Cs3Pb2F11 (I4/mmm) was studied in GGA-PBEsol, where its mass density equals 4.71 g/cm³. Within HSE, Cr4Na3O12 (R3) is found to have an electronic band gap at the HSE06 level of 3.05 eV. LaPt4Cd (F-43m) (compare: mixture) was studied in DFT-LDA, where its V_LDA equals 17.98 A^3/atom and its E_f (LDA) equals -0.810 eV/atom. Within GGA-PBE, ReCo3B2 (P6/mmm) is found to have a mass density of 11.16 g/cm³, an energy relative to the most stable decomposition products of 245 meV/atom, an energy of cohesion of 5.94 eV/atom and a density of states at the Fermi level of 0.76 per eV per atom. Within r²SCAN, FeRbO2 (Fd-3m) is found to have a theoretical VBM–CBM gap of 2.69 eV. Within r²SCAN, RbIF8 (I4mm) is found to have a magnetic moment of 0.00 μB per atom. InPt4TiSi (P4/mmm) was studied in r²SCAN, where its V/N equals 16.0 A^3/atom. Within HSE, LiSbO3 (C2/m) is found to have a theoretical lowest direct bandgap of 4.82 eV. Ga2Pt5Mn4 (P4mm) (double counting: fixed, kelvin: 600) was studied in PBEsol+DMFT at 600 K with a fixed double counting, paramagnetic, where its paramagnetic DMFT band gap equals 0.0 eV, its max. long-lived local moment m_z (DMFT, PM phase) equals 3.9 Bohr magnetons and its largest DMFT instantaneous local moment m_inst along the spin quantisation axis equals 4.04 Bohr magnetons. Within LAK, Li7P5 (Cm) is found to have an enthalpy of formation of -0.61 eV/atom. Within r2SCAN+rVV10, RaSnCl6 (R-3) is found to have a V/N of 26.4 A^3/atom. CuPd2Fe (I4/mmm) was studied in r²SCAN, where its magnetic moment equals 0.99 μB per atom. CoMnF4 (Cmmm) (element: Mn) was studied in PBEsol+U+V, where its mean Hubbard parameter U from linear-response calculations equals 5.72 eV, its mean extended Hubbard parameter V for metal–ligand pairs (linear response) equals 1.02 eV and its d-orbital contribution to the valence band maximum from PBEsol+U+V equals 52 %. Ca4AuHgCd2 (P4/mmm) was studied in r²SCAN, where its enthalpy of formation equals -0.54 eV/atom. Sb3AsTe3 (R3m) was studied in r2SCAN+rVV10, where its V/N equals 30.3 A^3/atom. Within HSE, Zn3Rb2S4 (Ibam) is found to have an enthalpy of formation of -1.10 eV/atom.